* Al3AuLa (I4mm, tetragonal), (100) face, 8.8 Å film: GGA-PBEsol average DOS within approximately ±0.2 eV of the Fermi level 0.650 states/eV per atom